{"formula": "monoclinic NbTa5S8", "sg": "Pm", "case": "pressure: 3 GPa", "xc": "DFT-r2SCAN", "volume per atom [Å³ per atom]": 18.7}
{"formula": "rhombohedral Sn4AuPt2", "sg": "R-3m", "xc": "PET-OMat-S (machine-learned potential)", "volume per atom [Å³ per atom]": 22.9}